First-principles data

| formula | symmetry | system | method | largest long-lived d-shell local moment in the paramagnetic state [μB] | maximum equal-time d-shell moment [μB] |
|---|---|---|---|---|---|
| CrMn2Co | Fm-3m | +2.4% biaxial strain in the (110) plane, other dimensions held | PBEsol+DMFT | 2.003 | 2.738 |